{"formula": "interstitial H near the interface of SiO2 on Si0.75Ge0.25(110) strained to Si", "case": "2.2 Å into the Si0.75Ge0.25 from interface 1, bonded to 2 Si at charge +1, bonded to 1 Si at charge -1", "xc": "HISS", "remark": "one site in one model; shallow levels aren't counted", "stable charge with the Fermi level at the VBM of Si0.75Ge0.25 [e]": 1, "stable charge with the Fermi level at the CBM of Si0.75Ge0.25 [e]": -1}